DFT results

formula  symmetry  system  functional  remark  ideal compressive strength σ_c (first local maximum in true stress) [GPa]  compressive engineering strain at peak stress [%]
Cu (copper)  Fm-3m  in compression along [111], other stresses relaxed  DFT (PBEsol)  not checked against measurements; in r2SCAN an instability sets in before the peak  31.0  16